When ZrHfSiGeO8 (I-4m2) is calculated with MS2 (remark: doubtful: it includes the strain energy of another functional's geometry), the E_mix (ref. HfZrSi2O8 and HfZrGe2O8, both I-4m2) is 7.628 meV/atom.